According to PBEsol on HSE06 geometries, the Y-C pair (Y_Zr–C_O) in baddeleyite (zirconia) (charge 0, spin 1/2, on the O site with 3 Zr at a mean 2.09 Å, about C1 symmetry, nucleus: Zr with 7 O at 2.07 to 2.26 Å, 3.12 Å from the atom with the most spin) (remark: the isotropic part is numerically unsure by about 3 MHz; the isotropic part lacks core polarization) has an isotropic ⁹¹Zr hyperfine coupling a of -10.1 MHz.

At the r2SCAN+rVV10 level, an individual In adatom at the Au(111) B-step with triangular microfacets (remark: this method missed its lab check on metal adatoms) shows an adsorption energy at the step's foot, from the free atom (negative if bound) of -3.635 eV.

According to r2SCAN, the Si-Be pair (Si_Ga–Be_Ga) in β-gallium oxide (C2/m) (charge state 0, at the Ga site coordinated by 4 O at 1.84–1.87 Å) has a Bader charge of Ga (one atom 4.5 Å from the defect's centre) of 1.92 e.

According to r2SCAN, the Cu-C pair (Cu_i–C_O) in quartz (silica) (P3221) (spin magnetic moments of 1 and 0 μB in charge states -2 and -3, respectively, metastable in charge state -3) (remark: one charge is never the lowest (negative U); an unsure charge correction; such values missed their lab check) has an emission width at 0 K (hole capture at charge -3) of 0.55 eV.

At the r2SCAN+rVV10 on rev-vdW-DF2 geometries level, an ordered monolayer of the thiol C7H8S (R-SH → RS* + ½ H2, R = benzyl) on clean Rh(111) single-crystal surface (remark: not checked against measurements; a small difference, which magnifies errors) shows a reaction energy per added molecule (on going from 3.22 to 4.02 per nm², negative if favourable) of -2.3 eV and a reaction energy per added molecule (on going from 4.02 to 4.60 per nm², negative if favourable) of -1.1 eV.

According to harmonic transition-state theory on rev-vdW-DF2, the reaction MoHCp(CO)3* → MoCp(CO)3* + H* on Mo(110) precovered with 1.7 (Cp) per nm² (1.75 nm² cell) (remark: this method missed its lab check on clean surfaces' barriers; an adsorbed state may be short-lived; it may split as it lands; may be too fast, as any rise to the separated fragments isn't counted) has a log10 of the forward rate constant in s⁻¹ (200 °C) of 13.0, a log10 of the forward rate constant in s⁻¹ (300 °C) of 13.0 and a log10 of the forward rate constant in s⁻¹ (400 °C) of 13.0.

According to r2SCAN+rVV10, ZrO2:(Y,Cl) in the polar Pca2₁ phase, 6.25% cation-site Y and 3.12% anion-site Cl (σ = 0, single SQS configuration, Zr30Y2O62Cl2) has an effective coordination number of Cl of 3.1 and a mean bond length of Cl of 2.521 Å.

According to PBEsol, the F interstitial at the Al-terminated θ-CuAl2(001)–N-terminated WC-type TaN(0001) coincidence interphase boundary (one solute per 1.08 nm² of interface, lattice-matched at 3:15 surface cells with a 15° twist, mismatch strain of 0.1% and -3.7% taken up by TaN) (remark: the same calculation in r2SCAN missed its lab check; an idealized interface, with no sites tried inside the TaN; it's nearly two separate defects in one place; the fracture surfaces are metastable; the conductor would break within itself first) has a Rice-Wang change in the work of separation per solute atom (negative if embrittling) (solute on the CuAl2 fracture surface) of -0.65 eV.

At the HISS level, a V_O–F complex near the Al2O3/GaN(0001) interface (4.8 Å from the Ga-face GaN (0001) interface (interface 1) into the amorphous Al2O3) (remark: one site in one model; a lower state of another sort isn't counted; a lower structure may be missing; not checked against measurements) shows a passivation reaction energy (negative if exothermic) exchanging atoms with F2 molecules (Fermi level at mid-gap of GaN) of -5.93 eV and a passivation reaction energy (negative if exothermic) from HF, releasing 1/2 H2 (Fermi level at mid-gap of GaN) of -2.89 eV.

At the RPBE//rev-vdW-DF2 level, the reaction Ni(CO)4(g) + 2 O2(g) → Ni(s) + 4 CO2(g) (remark: this method missed its lab check, putting depositions too far uphill) shows an electronic reaction energy of -9.59 eV, a reaction free energy with each gas at 1 bar (200 °C) of -9.69 eV, a reaction free energy with each gas at 1 bar (300 °C) of -9.73 eV and a reaction free energy with each gas at 1 bar (400 °C) of -9.77 eV.

At the r2SCAN level, an O atom (bonded to 3 Ga; 2.99 Å from the defect) at interstitial H (charge +1; as a hydroxyl; nearest metals Ga at 2.3 Å, Ga at 2.5 Å, In at 2.5 Å, Ga at 2.6 Å and Ga at 3.0 Å) in a-In-Ga-O (cation ratio In:Ga = 1:5) (remark: such values missed their lab check; a learned potential made the glass) shows a quadrupole coupling C_Q of ¹⁷O of 5.55 MHz and a field-gradient asymmetry η of 0.38.

According to r2SCAN, defect complex of C_O and H near the interface of amorphous Al2O3 on amorphous In3GaZn2O8 (2.3 Å from interface 1 on the amorphous In3GaZn2O8 side) (remark: one site in one model; one charge is only metastable; the passivant doesn't stay bonded at the defect; includes a wider rearrangement of the stack; an unsure charge correction; its depth differs with its charge; the same calculation in HSE06 missed its lab check) has a transition level above valence band of amorphous In3GaZn2O8 (+5/+4) of 3.17 eV.

At the harmonic transition-state theory on rev-vdW-DF2 level, the reaction Ru(CH2CHCH2)2(cod)* + O* → Ru(cyclo[CCH2CH2CHCHCH2CH2CH])(CH2CHCH2)2* + OH* on Ru(0001) precovered with 7.5 O per nm² (1.59 nm² cell, cod: 1,5-cyclooctadiene) (remark: this method missed its lab check on clean surfaces' barriers; the barrier may be too high, as the path starts above the reactants' lowest state; may be too fast, as any rise to the separated fragments isn't counted) shows a log10 of the forward rate constant in s⁻¹ (200 °C, per site at unit coverages) of -6.2, a log10 of the forward rate constant in s⁻¹ (300 °C, per site at unit coverages) of -3.0 and a log10 of the forward rate constant in s⁻¹ (400 °C, per site at unit coverages) of -0.7.

At the HSE06 level, Ru substituting for Al in sapphire (alumina) (charge +1, spin 1, about C1 symmetry, nucleus: O with 3 Al at 1.87 to 2.01 Å and 1 Ru at 1.93 Å, 1.93 Å from the atom with the most spin) shows a net p spin on the atom (in its PAW sphere) of 0.066 electrons.

According to DD-PBE0 on HSE06 geometries, the vacancy-Li pair (V_Zn–Li_Zn) in zinc oxide (charge -1, spin 1, about C1 symmetry, nucleus: Zn with 4 O at 1.95 to 1.97 Å, 1.97 Å from the atom with the most spin, the lower in isotropic coupling's size of 2 such) has a quadrupole coupling eQVzz/h of ⁶⁷Zn of 8.74 MHz and a net spin on the atom (in its Voronoi cell) of 0.008 electrons.

At the HSE06 on r2SCAN geometries level, a Zn atom (bonded to 4 O; 3.83 Å from the defect) at an O vacancy with one H 2.3 Å away (charge -1; as H on metal; the missing O was bonded to 1 Ga and 3 Zn; the metals nearest to the vacant site are Zn at 1.3 Å, Ga at 1.5 Å, Zn at 2.0 Å, Zn at 2.4 Å and Zn at 3.5 Å) in a-Ga-Zn-O (cation ratio Ga:Zn = 1:5) (remark: such values missed their lab check; a learned potential made the glass; metals trap two of the electrons, and in HSE06 such forms are almost never as stable as charge +1) shows a quadrupole coupling C_Q of ⁶⁷Zn of 26.6 MHz.

According to RPBE, Mg on Fe's site in bcc Fe (Im-3m) (remark: this method missed its lab check) has a relaxation volume of 6.9 Å³, a slope of the formation energy with tensile biaxial strain in the (110) plane of -85 meV/% and a slope of the formation energy with tensile strain under uniaxial stress along [100] of -23 meV/%.

According to r2SCAN+rVV10, the etch step F2(g) → F (on a further Si and a further Ge) + F (on a further Si), with the surface's Si-Ge parted (the first reaction of F2 near the Si-Ge dimer bond of (*GeF)(*Si)2SiF) on Si0.5Ge0.5(100)-2×1 with one F saturating the dangling bond of each dimer atom (near the site: one Ge that starts bonded to F at 1.75, Si at 2.40, Si at 2.47 and Ge at 2.44 Å, 1.22 nm² cell) (remark: one random arrangement of the alloy) has a change in the cell's outward dipole (at the transition state, from the surface before the step) of -0.03 e Å, a Hirshfeld charge of the reacting Ge atom (at the transition state) of 0.18 e and a change in the cell's outward dipole (with the products adsorbed, from the surface before the step) of 0.01 e Å.

At the HSE06-D3(BJ)//r2SCAN+rVV10 level, the etch step (*Ge)GeCl3 + HCl(g) → *GeH + GeCl4(g) (HCl breaking the last Ge-Ge back bond) on Ge(111) surface with each topmost Ge atom bonded to one H atom (1.25 nm² supercell) (remark: its k-points omit Γ, so the gap may be too wide) shows a computed gap of the thin slab with its surface states (before the step) of 1.82 eV, a highest occupied level of the slab (before the step, relative to vacuum) of -5.52 eV, a lowest unoccupied level of the slab (before the step, relative to vacuum) of -3.70 eV, a computed gap of the thin slab with its surface states (at the transition state) of 1.22 eV, a computed gap of the thin slab with its surface states (after the step, with any gaseous product gone) of 1.82 eV and a highest occupied level of the slab (after the step, with any gaseous product gone, relative to vacuum) of -4.87 eV.

According to r2SCAN molecular dynamics, one impact of a neutral 25 eV H atom on structurally rearranged amorphous Si3N4 surface bearing NH2 and NH groups (θ = 0° from the surface normal, impact parameter b = 1.12 Å (N, depth 4.2 Å) and 0.41 Å (Si, depth 5.2 Å), T_slab = 0 K, depth = 0 at the topmost host atom, negative above) (remark: one trajectory, not a mean; a learned potential made the glass) has a kinetic energy of the projectile (at 0.1 fs) of 25.02 eV, a kinetic energy of the projectile (at 1 fs) of 25.03 eV, a kinetic energy of the projectile (at 2 fs) of 25.03 eV, a kinetic energy of the projectile (at 2.9 fs) of 25.03 eV, a kinetic energy of the projectile (at 3.8 fs) of 25.04 eV and a kinetic energy of the projectile (at 4.7 fs) of 25.05 eV.

According to HSE06, In substituting for La in rhombohedral lanthanum aluminate (R-3c) (remark: this charge state isn't settled) has a distance from the In atom to its nearest neighbour, O (charge +2) of 2.21 Å, a displacement of the In atom from the lattice site (charge +2) of 0.50 Å, a distance from the In atom to its nearest neighbour, O (charge 0) of 2.24 Å, a displacement of the In atom from the lattice site (charge 0) of 0.21 Å, a distance from the In atom to its nearest neighbour, O (charge -2) of 2.68 Å and a displacement of the In atom from the lattice site (charge -2) of 0.02 Å.

According to PBE0-D3(BJ)//ωB97X-D3(BJ), the gas-phase dissociative electron attachment e⁻ + HfH(NMe2)2 → Hf(NMe2)2⁻ + H (remark: not checked against measurements) has a thermochemical threshold energy at 0 K of 2.96 eV.

According to HSE06, a Zr atom (bonded to 6 O at 2.02 to 2.32 Å; 2.2 Å from the defect's centre; 6.3 Å into the orthorhombic Hf0.5Zr0.5O2 from the interface) at an O vacancy (charge 0; 4.5 Å into the orthorhombic Hf0.5Zr0.5O2 from the interface) in a stack of orthorhombic Hf0.5Zr0.5O2(100) on amorphous SiO2 (remark: one small model of the interface; the alloy is an ordered stand-in) has an intrinsic-atomic-orbital (IAO) charge of Zr (ground state) of 1.38 e.

According to HSE06//r2SCAN+rVV10, the removal of one surface atom as Ga(g) on O/GaAs(110) with 17.7 O atoms nm⁻² adsorbed on the originally clean surface (surface unit cell of 1.35 nm²) (remark: not checked against measurements; a rebuilt layer, which a real surface needn't reach; an upper bound) has a removal energy (at the easiest site found, with any ligands taken from the surface) of 5.74 eV.